Zn substituting for Cu (site 4 of 4) in CuI (R3m) (25% Zn) was studied in LDA+U (remark: doubtful), where its total magnetic moment per cell equals 0.013 μB and its highest spin magnetic moment among all atomic sites equals 0.004 μB.